{"formula": "wurtzite ZnO with substitutional Na on 8.33% of cations, charge-compensated by O vacancies on 4.17% of the O sublattice", "case": "zero stress, single Zn44Na4O46 SQS, lowest-energy unconstrained switching path found, 48 f.u. reversed", "xc": "HSE06 on r2SCAN+rVV10 geometries", "calculated band gap (at the transition state) [eV]": 2.32}